First-principles data

Task: estimate the r²SCAN+rVV10 result for BaHoCuTe3 (space group Cmcm).
Answer: energy separation ΔE to the next valence band 0.01 eV

Q: What does r²SCAN+rVV10 give for Nd(NO3)3·6H2O (space group P-1)?
A: The me* at 8° from a is 13 mₑ, the effective electron mass at 11° to the b* axis is 34 mₑ and the me* at 8° from c is 41 mₑ.

Task: estimate the r²SCAN+U result for SrFe3O(PO4)3 (space group P21/m).
Answer: magnetization 0.24 T

Task: estimate the r2SCAN result for NiGaS2 (space group R3m).
Answer: reflectance at a wavelength of 450 nm 25 %, reflectance at a wavelength of 550 nm 25 %, reflectance at a wavelength of 633 nm 26 % and reflectance at a wavelength of 650 nm 26 %